interstitial H near the monoclinic ZrO2(001)/amorphous SiO2 interface, within amorphous SiO2, 0.9 Å off interface 1, attached to 1 O in charge state q = +1, to 1 Si in charge state q = -1
functional: HSE06
remark: one site in one model; one charge is only metastable; the H stays a proton, with its electrons on the stack's own atoms; its depth differs with its charge; this method missed its lab check; includes rebonding
vertical level above valence band of monoclinic ZrO2 (charge 0 to +1): 3.75 eV
relaxation energy after the vertical transition (charge 0 to +1): 1.70 eV
mass-weighted displacement ΔQ between the charge states (+1/0): 13.8 amu^½ Å